When the Al adatom on the Al/Li-terminated L1_2 Al$_3$Li(111) surface (top atoms shifted to the lowest form found in the cut's own cell) is calculated with r²SCAN + transition-state theory with r²SCAN vibrations (remark: this method missed its lab check on pure metals' adatoms; its lowest form is Al on Li's site plus Li adatom; this form of the face wouldn't be stable in equilibrium), the decimal logarithm of the defect diffusivity in cm²/s for surface migration along [10$\bar{1}$] at 300 °C is -12.1, the log10 [δ_sD_s (cm³/s)] along [10$\bar{1}$], 100 °C, stoichiometric compound is -30.0, the log10 [δ_sD_s (cm³/s)] along [10$\bar{1}$], 300 °C, stoichiometric compound is -22.9 and the log10 [δ_sD_s (cm³/s)] along [10$\bar{1}$], 400 °C, stoichiometric compound is -20.9. When a Zn atom (bonded to 4 O; 3.99 Å from the defect) at an O vacancy holding one H (charge +1; as H on metal; the missing O was bonded to 3 Ga; nearest metals Ga at 1.7 Å, Ga at 2.7 Å, Zn at 3.2 Å, Ga at 3.3 Å and Zn at 3.5 Å) in a-InGaZnO (In:Ga:Zn = 1:2:1) is calculated with HSE06 on r²SCAN geometries (remark: such values missed their lab check; a learned potential made the glass), the ⁶⁷Zn quadrupolar coupling constant C_Q is 38.2 MHz. When an O atom (bonded to 1 In and 3 Zn; 3.28 Å from the defect) at an O vacancy holding two H (charge +2; as one H on metal and a hydroxyl; the missing O was bonded to 2 In and 1 Ga; nearest metals Ga at 1.8 Å, In at 2.4 Å, Zn at 2.9 Å, In at 3.0 Å and In at 3.7 Å) in a-InGaZnO$_4$ obtained at a quenching rate of 270 K ps⁻¹ is calculated with HSE06 on r²SCAN geometries (remark: such values missed their lab check; a learned potential made the glass), the ¹⁷O quadrupolar coupling constant C_Q is -3.18 MHz. We ran PBEsol ΔSCF on HSE06 geometries on an O atom (bonded to 1 Si at 1.67 Å and 2 Hf at 2.12 to 2.32 Å; 3.0 Å from the defect's centre; 0.5 Å into the monoclinic HfO2 from the interface) at an O vacancy (charge 0; 1.8 Å into the monoclinic HfO2 from the interface) in a stack of HfO$_2$ (monoclinic, (001) orientation) on SiO$_2$ (amorphous) (remark: atoms' shifts narrowly missed their lab check; one small model of the interface) and found that its O 1s core-level shift relative to the same atom in the defect-free structure is -0.04 eV, its initial-state contribution to the O 1s core-level shift relative to the same atom without the defect is 0.03 eV and its final-state component of the O 1s CLS vs. the same atom in the defect-free cell is -0.07 eV. We ran rev-vdW-DF2//r²SCAN+rVV10 on N-covered Mo(110) at a coverage of 3.6 N atoms/nm², starting from the clean surface (0.84 nm² cell) (remark: r2SCAN+rVV10 missed its lab check on level shifts) and found that its vacuum level relative to the Fermi level is 5.18 eV and its work-function difference, modified minus unmodified surface is 0.40 eV. We ran HSE06-D3(BJ)//r²SCAN+rVV10 on the reaction Sc* + pyridine(g) → Sc(py)* (py = pyridine) at a top Sc atom (originally bonded to 5 F) on ScF$_3$(100) at its fivefold site (1.62 nm² cell) (remark: not checked against measurements) and found that its ΔE$_{uptake}$ of the ligand is -1.81 eV. We ran harmonic transition-state theory on r²SCAN+rVV10//rev-vdW-DF2 on the surface reaction c-C6(ads) → chain-C6(ads) on Al$_3$Ta(110) with Al termination (chain-C6: a chain of bare carbon atoms, ring-C6: a ring of bare carbon atoms) (remark: the same calculation in rev-vdW-DF2 missed its lab check on barriers; the surface itself rearranges) and found that its lg(k$_{fwd}$/s⁻¹) at 200 °C is 8.4, its lg(k$_{fwd}$/s⁻¹) at 300 °C is 9.4, its lg(k$_{fwd}$/s⁻¹) at 400 °C is 10.1 and its log10 of the reverse rate constant in s⁻¹ at 300 °C is -2.3. We ran r²SCAN+rVV10 on the band of the Si-H stretch of SiH bonded to Ge and two Si (one mode per cell) at the reacting site before the step Cl* + H* → HCl(g) (at two bonded surface atoms (Si-Cl and Ge-H)) on otherwise H-covered Si(110) (1.3 nm² cell) (remark: not checked against measurements; this method's intensities are noisy on Si and Ge, and weak ones by twofold or more) and found that its infrared intensity I$_⊥$ (per cell, field perpendicular to the surface plane) is 6.8 km/mol. When Se on N's site in β-Si3N4 (P63/m) (on the N site with 3 Si neighbours at a mean 1.74 Å, net spin 0 μB at charge -1 and 1 μB at charge -2, in a metastable form at charge -1) is calculated with HISS (remark: it has rearranged away from the named sites; one charge is never the lowest (negative U); such values missed their lab check), the vertical emission energy for radiative capture of an electron by the defect in charge state -1 is 0.42 eV, the vertical absorption energy for exciting an electron from the defect at charge -2 to the conduction band is 2.86 eV, the vertical emission energy for radiative hole capture at charge state -2 is 3.77 eV and the Franck-Condon photoionization energy for hole release from charge -1 is 6.21 eV. When the ligand transfer O* + CCl4 → O-CCl3* + Cl*, which hands Cl to a top Ti atom (originally bonded to 5 O) on clean rutile TiO$_2$(110) surface (1.15 nm² cell) is calculated with r²SCAN+rVV10 (remark: not checked against measurements; other bonds change too; sensitive to the slab's thickness), the product energy with respect to the separated reactants is -2.71 eV. When the etch step (*O)3Si(OH) + HF(g) + HF(g) → (*O)2SiF(OH) + *OH + HF(g) (HF breaking the Si-O back bond, with a second HF as the proton's relay) on SiO$_2$(101) (α-cristobalite) with a surface hydroxyl density of 4.9 nm⁻² in the form of single silanols (1.63 nm² cell) is calculated with transition-state theory on r²SCAN+rVV10 (remark: this method missed its lab check on barriers), the log10 k$_{ads}$→TS (s⁻¹) at 25 °C, adsorbed state as reactant is -10.2, the log10 k$_{ads}$→TS (s⁻¹) at 250 °C, adsorbed state as reactant is -0.6 and the log10 k$_{ads}$→TS (s⁻¹) at 600 °C, adsorbed state as reactant is 4.4. We ran transition-state theory on r²SCAN+rVV10 on the reaction Be (adatom) + Ga (top layer) → Be (top layer) + Ga (adatom) (an adatom's exchange into the top layer) on bare GaSb(110) (1.58 nm² cell) (remark: not checked against measurements) and found that its log10[k(400 °C)/s⁻¹] is 11.1, its log10[k(550 °C)/s⁻¹] is 11.3 and its log10[k(700 °C)/s⁻¹] is 11.5. We ran r²SCAN-D4//ωB97X-D3(BJ) on gaseous HO2 (name: hydroperoxyl radical) (remark: not checked against measurements) and found that its vertical IE is 11.32 eV, its E(neutral) − E(anion) with both at the neutral equilibrium geometry is 0.21 eV and its VDE of the anion is 1.10 eV. We ran DFT (r2SCAN) on an O atom (bonded to 1 In and 3 Zn at 1.97 to 2.25 Å) in a-InGaZnO (In:Ga:Zn = 1:1:2) (defect-free, quenched sample 3) (remark: such values missed their lab check; a learned potential made the glass) and found that its ¹⁷O quadrupolar coupling constant C_Q is -4.63 MHz and its EFG tensor asymmetry is 0.72. When iridium interstitial in amorphous Ti$_{35}$Al$_{15}$N$_{50}$ (relaxed from the largest voids, mean over sites) is calculated with DFT (r2SCAN) (remark: a learned potential made the glass), the Q$_B$(Ir), relaxed site is -1.18 e, the Bader volume of Ir at its equilibrium site is 24.8 Å³, the magnetic moment of Ir at its equilibrium site is 0.0 μB and the relaxed NN distance around Ir is 2.09 angstrom. We ran ωB97X-D3(BJ) on gaseous SiH2Et⁻ (singlet, anion of: ethyldihydridosilicon) and found that its zero-point energy is 2.147 eV. When one H2O molecule in carbon-doped oxide (SiCOH) with one CH3 per Si (amorphous Si$_{22}$C$_{22}$O$_{33}$H$_{66}$ model) (at one cell's lowest site, centred 2.72 Å from the nearest atom of the undisturbed glass, closest contact H to O 2.14 Å) is calculated with rev-vdW-DF2 on r²SCAN+rVV10 geometries (remark: not checked against measurements; the glass is a bond-switching model), the incorporation energy E$_{inc}$ (free-gas reference, negative means bound) is -0.51 eV. We ran BEEF-vdW + harmonic transition-state theory on rescaled rev-vdW-DF2 geometries and vibrations on inward diffusion of H at the Al/Ni-terminated NiAl(110) surface (the most weakly bound atom of an adsorbed layer of 10.0 H atoms/nm² (7 per cell), with the others left on the surface, from its most stable site on the surface to that up to 2.15 Å deep, no tunneling) (remark: not checked against measurements) and found that its log₁₀ k (T = 200 °C, k in s⁻¹) is 1.1, its log₁₀ k (T = 300 °C, k in s⁻¹) is 3.2 and its log₁₀ k (T = 400 °C, k in s⁻¹) is 4.7. We ran r²SCAN+rVV10 on polar orthorhombic (Pca21) Hf$_{0.5}$Zr$_{0.5}$O$_2$ with Gd on 6.25% of the cation sites and compensating vacancies on 1.56% of the O sites ((001) film at +3% biaxial strain, one quasi-random Hf15Zr15Gd2O63 cell) and found that its cell volume normalized per cation site is 35.42 Å³, its average anion off-centring along the polar direction, relative to the fluorite sites is 0.231 angstrom and its mean in-plane stress (tensile positive) is 10.7 GPa. When the reaction Ru(tmm)(CO)3 → Ru(tmm)(CO)2* + CO* (Ru(tmm)(CO)3 = tricarbonyl(trimethylenemethane)ruthenium) at a full inhibitor layer of hexafluoroacetylacetone (enol) (bound by Hhfac → C5HO2F6* + ½ H2; 2.7 per nm²) on bare Cu(111) (1.48 nm² cell, gas at 10 Pa) is calculated with transition-state theory on rev-vdW-DF2//r²SCAN+rVV10 (remark: not checked against measurements; a higher saddle may lie on the way; a product has no bond to the surface, and might desorb; from a constrained structure, not a true saddle; the inhibitors move aside, over an unknown barrier; with estimated vibrations), the decadic logarithm of the reverse reaction rate constant, k in s⁻¹, at 250 °C is 2.5. We ran rev-vdW-DF2 on r²SCAN+rVV10 geometries on one Ag atom on free-standing monolayer 1H-MoS2 with three empty S columns about one ring (remark: the same calculation in r2SCAN+rVV10 missed its lab check) and found that its E$_b$ at the lowest-energy site, relative to the free atom (positive = bound) is 3.18 eV, its energy of the transition state for crossing the sheet, with the free atom as zero is -0.74 eV, its energy of the most strongly bound site measured from the adatom state on the pristine sheet is -2.47 eV and its ΔE$_{TS}$ for passing through the sheet (ref. adatom on pristine sheet) is -0.02 eV. We ran DFT (LDA) on a (100)-oriented TiO$_2$/GeO$_2$ superlattice in the rutile structure (1 and 3 cation planes in turn, stress-free, space group P2/m, the ideal rutile cell's axes, single domain at 0 K and fixed strain) (remark: the same calculation in r2SCAN+rVV10 missed its lab check; undoped rutile TiO2 comes out much too soft) and found that its smallest principal component of the static permittivity tensor is 18.1, its intermediate principal static relative permittivity is 21.6 and its largest eigenvalue of the static dielectric tensor is 60.1. We ran ωB97X-D3(BJ) on gaseous AlMe2(AsH3) (name: (arsine)dimethylaluminium) and found that its Al partial atomic charge (Hirshfeld) is 0.22 e, its Hirshfeld charge per methyl ligand is -0.22 e, its Hirshfeld charge on the arsine ligand is 0.22 e, its net Hirshfeld spin population at the Al site is 0.71, its Hirshfeld N$_α$ − N$_β$ for each methyl ligand is 0.07 and its Hirshfeld spin population on the arsine ligand is 0.15. We ran B2GP-PLYP-D3(BJ)//ωB97X-D3(BJ) on the gas-phase reaction of Ca(O$_2$CH) with a free electron to produce Ca and the O$_2$CH⁻ anion (remark: not checked against measurements) and found that its 0 K thermochemical limit for the reaction is 1.19 eV.